crystal; symmetry; system; functional; remark; result
B1 zirconium(IV) carbide; -; -; r²SCAN+SOC; -; DOS near E_F (about ±0.4 eV) 0.134 states/eV per atom
AgPt₂Mo₉; P2/m; neutral platinum vacancy, supercell of 24 atoms; DFT (PBEsol); -; DOS near E_F (about ±0.4 eV) 0.817 states/eV per atom
Mg₂NaRbP₂; P4mm; -; PBEsol+D3; doubtful: it includes the strain energy of another functional's geometry; enthalpy of formation -0.67 eV atom⁻¹
(100)-oriented AgAuMg₂Ba surface; I4mm; 8.9 Å thick film; PET-OMAD-S (machine-learned potential); -; surface energy σ 0.68 J m-2
(100)-oriented SnGeTe₂ surface; Fdd2; 10.8 Å thick film; r2SCAN meta-GGA; -; electron affinity 4.38 eV
Li2CdSiTe2Se2; C2; -; r²SCAN0; -; volume 26.7 Å^3/atom
Ca2RhAl3; R-3m; neutral Al vacancy, 24-atom cell, from the pure elements; r2SCAN meta-GGA; -; formation energy E_f 1.73 eV
(010)-oriented CuAl₂ surface; P2₁/m; 8.4 Å thick film; r2SCAN meta-GGA; doubtful; DOS near E_F (about ±0.2 eV) 0.264 states/eV per atom
NbTaC₂; P31m; neutral native tantalum interstitial, supercell of 36 atoms; r²SCAN+SOC; -; DOS near E_F (about ±0.4 eV) 0.449 states/eV per atom
Mg₃Se₂Te; Cc; substitutional arsenic impurity at the selenium site (site 1 of 2), 1-in-16 replacement; HSE06 hybrid DFT; -; "a-axis length 7.465 angstrom; length of lattice vector b 13.08 angstrom; c-axis length 7.440 angstrom; mean distance between the dopant and its 4 nearest neighbours 2.640 angstrom; ΔV_atom/V_atom 0.257 %"
Zr₂Sc₂Se₅S; Pm; -; DFT (PBEsol); -; enthalpy of formation -1.57 eV atom⁻¹
Au₂LaGe₂; I4/mmm; substitutional nickel impurity at the gold site, 1-in-10 replacement; r2SCAN meta-GGA; -; substitution energy E_sub -0.08 eV